First-principles data

crystal; system; theory; remark; log10 relative uptake rate (H-terminated Si vs. SiO2, 150 °C); log10 relative uptake rate (H-terminated Si vs. SiO2, 250 °C); log10 relative uptake rate (H-terminated Si vs. SiO2, 350 °C)
Si(100)-(2×1), with one H on each dimer atom versus amorphous SiO2 with 4.1 OH per nm²; initial uptake of bis(cyclopentadienyl)dimethylhafnium with no inhibitor, precursor at 10 Pa; transition-state theory on HSE06-D3(BJ)//r²SCAN+rVV10 (no better than guessing on published processes); "r2SCAN+rVV10 missed its lab check on sticking probabilities; first steps on ideal surfaces, not a film's selectivity; one patch of a glass that a learned potential made; the slab has a lower form; this approach missed its lab check on selectivity"; -9.8; -9.1; -8.6